Calculated properties

transition-state theory on HSE06-D3(BJ)//r2SCAN+rVV10 run on methylated a-SiO2 representing SiOCH, with surface densities of 2.8 nm⁻² for Si-CH3 and 1.4 nm⁻² for OH, reaction O-H* + CoCp2 → O-Co(C5H5)* + CpH (CoCp2 = bis(cyclopentadienyl)cobalt) at a full inhibitor layer of (dimethylamino)trimethylsilane (bound by SiMe3(NMe2) + H* → SiC3H9* + C2H7N; 0.7 per nm²), lateral cell area 1.45 nm², under 10 Pa of gas (remark: not checked against measurements; one patch of a glass that a learned potential made; the slab may have a lower form; with estimated vibrations) finished: Arrhenius parameter Ea for the rate constant from the adsorbed state at 250 °C = 1.68 eV, log10 of the rate constant from the adsorbed state in s⁻¹ at 250 °C = -4.2, log10 of the backward rate constant (s⁻¹) at 250 °C = 8.1, decadic logarithm of the reaction probability per incident molecule at 250 °C = -15.0